Relaxed structures from a DFT study of rock-salt MgO with 4 Be for Mg in 16 formula units; one quasi-random cell, (111) film at 0% biaxial strain

They can include metastable forms, forms that only their symmetry keeps from distorting, and reference structures, such as a clean host or a free molecule. Many lattices were held, and may come from another functional. Learned potentials proposed many of the starting structures, and made any amorphous part.

A crystal, started in the rock salt structure (4 Be, 12 Mg and 16 O atoms), loosely relaxed in PBEsol while clamped as a (111) film:
32
Lattice="4.1238 4.1639 4.097 4.2499 4.2674 -4.2956 -4.0528 4.162 -4.2022" pbc="T T T"
Be 0.651 6.879 -6.855
O 2.207 10.367 -6.421
O 0.246 8.275 -6.304
Mg 4.251 8.377 -4.354
Mg -1.898 6.293 -4.298
Mg 2.1 6.257 -4.238
Mg 0.187 8.295 -4.226
O 4.319 10.492 -4.226
O -2.137 4.213 -4.056
O 0.072 6.271 -4.093
O 2.228 8.399 -4.035
Be 2.656 8.851 -2.573
Be -1.833 4.508 -2.446
O 6.192 10.467 -2.318
Mg 2.245 4.081 -2.227
O 2.132 6.071 -2.156
Mg 4.159 6.183 -2.221
O 4.093 8.269 -2.234
Mg 6.208 8.414 -2.203
O 2.113 10.329 -2.237
O -0.25 4.154 -2.116
Mg 0.124 6.303 -2.08
Be 0.466 8.686 -0.534
Mg 2.131 6.208 -0.169
Mg 6.259 6.325 -0.152
O 6.134 8.327 -0.156
Mg 4.139 8.386 -0.187
O 0.007 1.917 -0.06
O 2.054 4.113 -0.053
O 4.145 6.236 -0.098
Mg 4.035 6.261 1.938
O 4.041 4.184 2.196

A crystal, started in the rock salt structure (4 Be, 12 Mg and 16 O atoms), relaxed in PBEsol while clamped as a (111) film:
32
Lattice="4.1734 4.1619 4.0975 4.2664 4.2667 -4.2954 -4.0693 4.1627 -4.2023" pbc="T T T"
O 0.317 8.43 -6.563
O -1.782 6.334 -6.372
Be 1.843 7.972 -6.173
O 2.202 8.41 -4.684
O 0.108 6.258 -4.443
Mg 2.276 10.432 -4.436
Mg 2.317 6.365 -4.309
Mg 0.188 8.401 -4.338
Mg 0.081 4.181 -4.215
O 2.448 4.273 -4.223
Be 4.097 12.137 -3.971
Mg 4.34 6.446 -2.3
O 0.29 8.377 -2.324
O 0.251 4.252 -2.217
Mg 0.034 6.25 -2.236
O 2.181 6.488 -2.229
O 4.402 8.581 -2.249
O -1.913 2.214 -2.128
Mg 0.162 2.165 -2.103
Mg 2.231 4.251 -2.143
Be 3.834 9.991 -1.888
Be 1.73 8.019 -1.787
O 2.198 8.352 -0.335
O 4.303 6.329 -0.18
O 0.087 6.37 -0.156
Mg 0.057 4.271 -0.099
O 2.216 4.292 -0.106
Mg 2.026 2.06 0.003
O 0.059 2.268 -0.043
Mg 2.174 6.332 -0.044
O 2.116 2.266 2.002
Mg 2.209 4.28 2.018
